First-principles data

[r²SCAN+rVV10, from the optical spectrum] NbFeGe (space group P-62m): plasma energy of the free electrons = 1.81 eV
[r²SCAN, from the optical spectrum] tau-MnAl (space group P4/mmm): plasma energy of the free electrons = 4.12 eV
[r²SCAN, from the optical spectrum] Ni₁₅O₁₆ (space group R-3m): plasma energy of the free electrons = 0.80 eV
[r²SCAN, from the optical spectrum] DyZn5 (space group P6/mmm): plasma energy of the free electrons = 5.33 eV
[r²SCAN, from the optical spectrum] A15 Zr₃Au (space group Pm-3n): plasma energy of the free electrons = 3.74 eV
[PBEsol, from the optical spectrum] Ti4ZnBi2 (space group I4/mcm), wavelength: 555, thickness: 200: plasma energy of the free electrons = 2.05 eV
[PBEsol, from the optical spectrum] Ag₃ZnIn (space group P2₁3), wavelength: 633, thickness: 10: plasma energy of the free electrons = 3.67 eV
[r²SCAN, from the optical spectrum] La₂MgN₂ (space group I4/mmm): plasma energy of the free electrons = 3.22 eV
[r²SCAN, from the optical spectrum] Y₂SbSe (space group R-3m): plasma energy of the free electrons = 4.41 eV
[r²SCAN, from the optical spectrum] Ni₂InO₄ (space group Fd-3m): plasma energy of the free electrons = 1.72 eV
[PBEsol, from the optical spectrum] Ni5Ge3 (space group C2/c), wavelength: 250, thickness: 10: plasma energy of the free electrons = 3.50 eV
[r²SCAN, from the optical spectrum] CaRh₆As₄ (space group P-6m2): plasma energy of the free electrons = 2.97 eV
[r²SCAN, from the optical spectrum] Sr₇In₃N₂ (space group Cmmm): plasma energy of the free electrons = 1.97 eV
[r²SCAN, from the optical spectrum] W₂P₃ (space group C2/m): plasma energy of the free electrons = 2.89 eV
[r²SCAN, from the optical spectrum] MnGa4 (space group Im-3m): plasma energy of the free electrons = 4.11 eV
[r²SCAN, from the optical spectrum] Co₃Ni₇ (space group C2/m): plasma energy of the free electrons = 6.72 eV
[r²SCAN, from the optical spectrum] Ho4Cd (space group I4/mmm): plasma energy of the free electrons = 3.42 eV
[r²SCAN, from the optical spectrum] Y₆AlSi₂ (space group Immm): plasma energy of the free electrons = 1.35 eV
[r²SCAN, from the optical spectrum] La₃SiN (space group Pnma): plasma energy of the free electrons = 2.21 eV
[r²SCAN, from the optical spectrum] Zr₄N (space group Cmce): plasma energy of the free electrons = 2.43 eV
[PBEsol, from the optical spectrum] Mg₃PtAl₃Ge₂ (space group P-62m), wavelength: 532, thickness: 10: plasma energy of the free electrons = 4.33 eV
[r²SCAN+rVV10, from the optical spectrum] Au₂TeSe₂ (space group C2/m): plasma energy of the free electrons = 5.41 eV
[r²SCAN, from the optical spectrum] TiTa₃C₄ (space group Pm-3m), wavelength: 1240, thickness: 10: plasma energy of the free electrons = 7.29 eV
[r²SCAN, from the optical spectrum] MoCr₄ (space group I4/m): plasma energy of the free electrons = 3.38 eV